DFT results

TiRuAl$_{2}$ (space group Fm-3m)
functional: PET-OMat-S (machine-learned potential)
lowest q = 0 optical phonon frequency ν$_{opt}$ (minus sign if imaginary): 113.9 cm^-1

SrBe$_{2}$As$_{2}$ (space group I4/mmm)
functional: BEEF-vdW
volume per atom: 19 Å3/atom

Al3BP3As (space group Pmm2), +1.5% biaxial strain in the (001) plane
functional: MACE-MPA-0 (machine-learned potential)
elastic strain energy: 2.980 meV atom⁻¹
half-trace of the in-plane stress tensor (compression negative): 1.667 GPa

TiNbWN$_{3}$ (space group Cm)
functional: DFT-PBEsol
lattice constant a: 7.493 angstrom
unit cell dimension b: 2.873 angstrom
c-axis lattice parameter: 5.703 angstrom
crystallographic density D$_{x}$: 10.14 g/cm3
mean NN distance: 2.140 angstrom
β (conventional cell): 102.2 degrees